DFT results

Formula, Symmetry, Theory, Mean atomic volume [Å^3/atom]
tetragonal Li4MgNiSn2, P-4m2, r2SCAN, 16.8
pentlandite-type Co8RuS8, -, r2SCAN, 13.9